{"formula": "O2 on Mo(110) with no preadsorbed species", "xc": "r2SCAN (VASP)", "ΔE‡(O2 dissociation) [eV]": 0.00, "O2 dissociative chemisorption energy [eV]": -8.45, "surface work function (WF) before interaction with the incident O2 [eV]": 4.74}
{"formula": "O2/Cr(110) (θO = 3/4 ML)", "xc": "PET-MAD (a learned potential)", "ΔE‡(O2 dissociation) [eV]": 0.00, "O2 dissociative chemisorption energy [eV]": -7.67}